DFT results

SiN:H (amorphous, H content 20 at.%, model Si44N62H26), one N2 molecule, at one cell's bottleneck, in a ring of 10 Si and 10 N atoms, centred 1.68 Å from the nearest atom of the undisturbed glass, closest contact N to H 2.06 Å by PBE0-D3(BJ) on r2SCAN+rVV10 geometries (remark: not checked against measurements; the glass is a bond-switching model; for the intact gas, which may also react with the glass) → barrier to permeation (highest point of the easiest path through the glass, relative to the free gas) 1.09 eV, barrier to diffusion (highest point of the easiest path through the glass, relative to the lowest site) 1.49 eV
a-Si:H supercell of composition H12Si108 (hydrogen atomic fraction 10%), one Kr atom by r2SCAN+rVV10 (remark: not checked against measurements; a learned potential made the glass; in some cells a lower path may be missing) → barrier to permeation (highest point of the easiest path through the glass, relative to the free gas, median over 5 cells) 4.90 eV, barrier to permeation with zero-point energy (highest point of the easiest path through the glass, relative to the free gas, median over 5 cells) 4.92 eV, barrier to diffusion (highest point of the easiest path through the glass, relative to the lowest site, median over 5 cells) 5.14 eV, barrier to diffusion with zero-point energy (highest point of the easiest path through the glass, relative to the lowest site, median over 5 cells) 5.15 eV
amorphous-phase Y2Si2O7, one Ar atom by r2SCAN on r2SCAN+rVV10 geometries (remark: not checked against measurements; a learned potential made the glass; in some cells one of the path's saddles is unconfirmed, so the barrier may be too low, or a lower path may be missing) → barrier to permeation (highest point of the easiest path through the glass, relative to the free gas, median over 5 cells) 4.06 eV, barrier to diffusion (highest point of the easiest path through the glass, relative to the lowest site, median over 5 cells) 3.15 eV
amorphous-phase GeSe2, one He atom, at one cell's bottleneck, in a ring of 10 Ge and 10 Se atoms, centred 2.5 Å from the nearest atom of the undisturbed glass, closest contact He to Se 2.70 Å by PBE0-D3(BJ) on r2SCAN+rVV10 geometries (remark: not checked against measurements; a learned potential made the glass) → barrier to permeation (highest point of the easiest path through the glass, relative to the free gas) 0.17 eV, barrier to diffusion (highest point of the easiest path through the glass, relative to the lowest site) 0.21 eV
amorphous-phase GeO2, one He atom, at one cell's bottleneck, in a ring of 8 Ge and 8 O atoms, centred 1.98 Å from the nearest atom of the undisturbed glass, closest contact He to O 2.28 Å by rev-vdW-DF2 on r2SCAN+rVV10 geometries (remark: not checked against measurements; a learned potential made the glass) → barrier to permeation (highest point of the easiest path through the glass, relative to the free gas) 0.50 eV, barrier to diffusion (highest point of the easiest path through the glass, relative to the lowest site) 0.56 eV
amorphous-phase ZrSiO4, one H2 molecule, at one cell's bottleneck, in a ring of 3 Zr, 3 Si and 6 O atoms, centred 1.27 Å from the nearest atom of the undisturbed glass, closest contact H to O 1.94 Å by PBE0-D3(BJ) on r2SCAN+rVV10 geometries (remark: not checked against measurements; a learned potential made the glass; bonds of the glass change) → barrier to permeation (highest point of the easiest path through the glass, relative to the free gas) 1.06 eV, barrier to diffusion (highest point of the easiest path through the glass, relative to the lowest site) 1.21 eV
amorphous SiOₓ with x = 1.75 (modelled as Si40O70), one triplet O2 molecule by r2SCAN on r2SCAN+rVV10 geometries (remark: not checked against measurements; the glass is a bond-switching model; the search can miss sites where the gas takes an electron or reacts) → barrier to permeation (highest point of the easiest path through the glass, relative to the free gas, median over 5 cells) 0.95 eV, barrier to diffusion (highest point of the easiest path through the glass, relative to the lowest site, median over 5 cells) 1.06 eV
SiBCN (amorphous, 8 at% H, model formula Si28B24N54C8H10), one NO molecule, at the bottleneck of one simulation cell, centered 1.73 Å from the nearest atom of the unperturbed glass, shortest guest–host contact O···H 2.03 Å by r2SCAN+rVV10 (remark: not checked against measurements; the glass is a bond-switching model; the search can miss sites where the gas takes an electron or reacts; for the intact gas, which may also react with the glass; what the saddle joins is unconfirmed; the barrier is only a lower bound for its path; the top is approximate, as no saddle converged) → barrier to permeation (highest point of the easiest path through the glass, relative to the free gas) 0.10 eV, barrier to diffusion (highest point of the easiest path through the glass, relative to the lowest site) 0.60 eV, zero-point correction to the barrier to permeation 0.04 eV
amorphous-phase As2Se3, one H2 molecule, at the bottleneck of one simulation cell, centered 1.52 Å from the nearest atom of the unperturbed glass, shortest guest–host contact H···Se 2.63 Å by PBE0-D3(BJ) on r2SCAN+rVV10 geometries (remark: not checked against measurements; a learned potential made the glass) → barrier to permeation (highest point of the easiest path through the glass, relative to the free gas) 0.18 eV, barrier to diffusion (highest point of the easiest path through the glass, relative to the lowest site) 0.32 eV
amorphous-phase InGaZnO4, one Kr atom, at the bottleneck of one simulation cell, centered 1.62 Å from the nearest atom of the unperturbed glass, shortest guest–host contact Kr···Zn 2.59 Å by r2SCAN on r2SCAN+rVV10 geometries (remark: not checked against measurements; a learned potential made the glass; bonds of the glass change; a lower path may be missing) → barrier to permeation (highest point of the easiest path through the glass, relative to the free gas) 4.83 eV, barrier to diffusion (highest point of the easiest path through the glass, relative to the lowest site) 2.59 eV
amorphous-phase TiSi2O6, one Cl2 molecule, at one cell's bottleneck, in a ring of 4 Ti, 5 Si and 9 O atoms, centred 1.96 Å from the nearest atom of the undisturbed glass, closest contact Cl to O 2.65 Å by r2SCAN+rVV10 (remark: not checked against measurements; a learned potential made the glass; for the intact gas, which may also react with the glass) → barrier to permeation (highest point of the easiest path through the glass, relative to the free gas) 1.77 eV, barrier to diffusion (highest point of the easiest path through the glass, relative to the lowest site) 2.34 eV, zero-point correction to the barrier to permeation 0.04 eV
amorphous-phase TiO2, one N2 molecule, at one cell's bottleneck, in a ring of 7 Ti and 7 O atoms, centred 0.75 Å from the nearest atom of the undisturbed glass, closest contact N to O 2.07 Å by r2SCAN+rVV10 (remark: not checked against measurements; a learned potential made the glass; bonds of the glass change; a lower path may be missing) → barrier to permeation (highest point of the easiest path through the glass, relative to the free gas) 4.01 eV, barrier to diffusion (highest point of the easiest path through the glass, relative to the lowest site) 2.84 eV, zero-point correction to the barrier to permeation 0.07 eV
amorphous-phase Ta3N5, one Ar atom, at one cell's bottleneck, in a ring of 5 Ta and 5 N atoms, centred 1.58 Å from the nearest atom of the undisturbed glass, closest contact Ar to N 2.49 Å by PBE0-D3(BJ) on r2SCAN+rVV10 geometries (remark: not checked against measurements; a learned potential made the glass; bonds of the glass change; a lower path may be missing) → barrier to permeation (highest point of the easiest path through the glass, relative to the free gas) 6.17 eV, barrier to diffusion (highest point of the easiest path through the glass, relative to the lowest site) 5.03 eV
amorphous-phase GeS2, one CO2 molecule by rev-vdW-DF2 on r2SCAN+rVV10 geometries (remark: not checked against measurements; a learned potential made the glass; in some cells the barrier is only a lower bound for its path) → barrier to permeation (highest point of the easiest path through the glass, relative to the free gas, median over 5 cells) 0.38 eV
amorphous CaMgSi2O6, one He atom, at one cell's bottleneck, in a ring of 2 Mg, 3 Si and 5 O atoms, centred 1.86 Å from the nearest atom of the undisturbed glass, closest contact He to O 2.12 Å by PBE0-D3(BJ) on r2SCAN+rVV10 geometries (remark: not checked against measurements; a learned potential made the glass) → barrier to permeation (highest point of the easiest path through the glass, relative to the free gas) 1.04 eV, barrier to diffusion (highest point of the easiest path through the glass, relative to the lowest site) 0.94 eV
a-C:H (36 at.% H, C96H54), one CO2 molecule, at one cell's bottleneck, in a ring of 23 C atoms, centred 1.52 Å from the nearest atom of the undisturbed glass, closest contact O to H 1.83 Å by rev-vdW-DF2 on r2SCAN+rVV10 geometries (remark: not checked against measurements; the glass is a bond-switching model; for the intact gas, which may also react with the glass) → barrier to permeation (highest point of the easiest path through the glass, relative to the free gas) 2.16 eV, barrier to diffusion (highest point of the easiest path through the glass, relative to the lowest site) 1.96 eV
amorphous-phase Hf2Si2O5N2, one H2 molecule, at one cell's bottleneck, in a ring of 3 Hf, 4 Si, 3 N and 4 O atoms, centred 1.86 Å from the nearest atom of the undisturbed glass, closest contact H to O 2.13 Å by r2SCAN on r2SCAN+rVV10 geometries (remark: not checked against measurements; a learned potential made the glass) → barrier to permeation (highest point of the easiest path through the glass, relative to the free gas) 0.88 eV, barrier to diffusion (highest point of the easiest path through the glass, relative to the lowest site) 0.88 eV